Simulation summary

otherwise H-covered Si(110), reaction SiH4(g) → SiH3* + H* (dissociative adsorption) at two bonded surface atoms (bare Si and bare Si), 1.25 nm² cell by RPBE//r²SCAN+rVV10 (remark: not checked against measurements) -> adsorption energy before reaction (negative if bound) 0.14 eV, reaction energy with the separated reactants as the zero of energy, to the product -1.68 eV
α-cristobalite SiO2(101) with 4.9 NH2 per nm², reaction NH2* + aniline → NHPh* + NH3 (surface group's replacement), 1.63 nm² cell by rev-vdW-DF2//r²SCAN+rVV10 (remark: not checked against measurements; the surface is metastable, as it has a lower form) -> reactant adsorption energy (negative if bound) -0.68 eV, overall reaction energy ΔE (isolated reactants → isolated products) -0.22 eV, energy of reaction with all products still adsorbed, relative to the isolated reactants -0.64 eV, energy cost of releasing the product molecule from the surface into the gas phase 0.42 eV
bare m-HfO2(-111) surface, ligand transfer O* + Hhfac → O-H* + hfac*, which hands hfac to a top Hf atom (originally bonded to 6 O), 1.31 nm² cell by ωB97M-V//r²SCAN+rVV10 (remark: not checked against measurements) -> adsorption energy before reaction (negative if bound) -1.42 eV, reaction energy with the separated reactants as the zero of energy -2.61 eV, reaction energy (from the separated reactants to the product, in the surface's lowest form found) -3.35 eV
Ge(110), with one H on each top Ge atom, etch step (*Ge)(*GeH)GeF2 + HF(g) → (*Ge)GeF3 + *GeH2 (HF breaking the Ge-Ge chain bond; once the site has reacted with 1 HF), 1.36 nm² cell by HSE06-D3(BJ)//r²SCAN+rVV10 (remark: not checked against measurements) -> reactant adsorption energy (negative if bound) -0.33 eV, product energy minus the sum of the isolated reactant energies 0.20 eV